1. orthorhombic AlGa6Sb7 (Imm2, no. 44), biaxially strained by +1% in the (001) plane: r2SCAN longest Sb bond length in the first coordination shell 2.685 Å, strain component in the direction normal to (001) -0.878 %